Calculated properties

At the DFT-r2SCAN level, a Zn atom (bonded to 4 O at 1.91 to 2.20 Å) in low-density non-crystalline InGaZnO$_4$ (mass density 5.53 g/cm³) (defect-free, quenched sample 4) (remark: such values missed their lab check; a learned potential made the glass) shows a quadrupole coupling C_Q of ⁶⁷Zn of -38.2 MHz and a field-gradient asymmetry η of 0.88.